{"formula": "B(OH)2–OPO(OH)2 in aqueous solution", "case": "before any attack on the bond shown by the dash", "xc": "ωB97M-V/SMD//B3LYP-D4", "Wiberg bond index of the B–O bond to the leaving group": 0.86, "intrinsic atomic orbital partial charge on the central boron atom [e]": 1.01, "IAO atomic charge on the departing O atom [e]": -0.83, "HOMO eigenvalue [eV]": -11.485, "E_LUMO (possibly a diffuse state) [eV]": 0.544}
{"formula": "first transition state in the aqueous cleavage of the B-O bond of B(OH)2-OSi(OH)3 (a cluster model of borosilicate glass) by F⁻ with NH4⁺", "case": "3 further explicit waters, etchant at 1 mol/L, its parts already together, associative path; at this point: B-F forms", "xc": "ωB97M-V/SMD//B3LYP-D4", "Wiberg bond index of the B–O bond to the leaving group": 0.89, "intrinsic atomic orbital partial charge on the central boron atom [e]": 0.93, "IAO atomic charge on the departing O atom [e]": -0.88, "B-F Wiberg bond order (forming bond)": 0.22}
{"formula": "the second intermediate in the aqueous cleavage of the B-O bond of B(OH)2-OSi(OH)3 (a cluster model of borosilicate glass) by water (helped by NH4⁺)", "case": "3 further explicit waters, etchant at 1 mol/L, associative path; at this point: adduct", "xc": "ωB97M-V/SMD//B3LYP-D4", "Wiberg bond index of the B–O bond to the leaving group": 0.71, "intrinsic atomic orbital partial charge on the central boron atom [e]": 0.88, "IAO atomic charge on the departing O atom [e]": -0.91}
{"formula": "second transition state in the aqueous cleavage of the B-O bond of B(OH)F-OSi(OH)3 (a cluster model of borosilicate glass) by water", "case": "3 further explicit waters, in pure water, associative path; at this point: H transfer", "xc": "ωB97M-V/SMD//B3LYP-D4", "Wiberg bond index of the B–O bond to the leaving group": 0.80, "intrinsic atomic orbital partial charge on the central boron atom [e]": 0.97, "IAO atomic charge on the departing O atom [e]": -0.91}
{"formula": "second transition state in the aqueous cleavage of the B-O bond of B(OH)2-OSi(OH)3 (a cluster model of borosilicate glass) by H2O2 (keeping its O-O bond)", "case": "3 further explicit waters, etchant at 1 mol/L, associative path; at this point: H transfer", "xc": "ωB97M-V/SMD//B3LYP-D4", "Wiberg bond index of the B–O bond to the leaving group": 0.62, "intrinsic atomic orbital partial charge on the central boron atom [e]": 0.89, "IAO atomic charge on the departing O atom [e]": -0.82}
{"formula": "first transition state in the aqueous cleavage of the B-O bond of B(OH)2-OSi(OH)3 (a cluster model of borosilicate glass) by water (helped by H3PO4)", "case": "3 further explicit waters, etchant at 1 mol/L, associative path; at this point: B-O forms", "xc": "ωB97M-V/SMD//B3LYP-D4", "Wiberg bond index of the B–O bond to the leaving group": 0.88, "intrinsic atomic orbital partial charge on the central boron atom [e]": 0.92, "IAO atomic charge on the departing O atom [e]": -0.85, "B-O Wiberg bond order (forming bond)": 0.25}
{"formula": "the third transition state in the aqueous cleavage of the B-O bond of B(OH)2-OPO(OH)2 (a cluster model of borophosphosilicate glass) by water", "case": "3 further explicit waters, in pure water, associative path; at this point: B-O breaks", "xc": "ωB97M-V/SMD//B3LYP-D4", "Wiberg bond index of the B–O bond to the leaving group": 0.36, "intrinsic atomic orbital partial charge on the central boron atom [e]": 0.92, "IAO atomic charge on the departing O atom [e]": -0.95}
{"formula": "first transition state in the aqueous cleavage of the B-O bond of B(OH)2-OPO(OH)2 (a cluster model of borophosphosilicate glass) by water (helped by H3PO4)", "case": "3 further explicit waters, etchant at 1 mol/L, associative path; at this point: B-O forms", "xc": "ωB97M-V/SMD//B3LYP-D4", "Wiberg bond index of the B–O bond to the leaving group": 0.80, "intrinsic atomic orbital partial charge on the central boron atom [e]": 0.92, "IAO atomic charge on the departing O atom [e]": -0.84, "B-O Wiberg bond order (forming bond)": 0.28}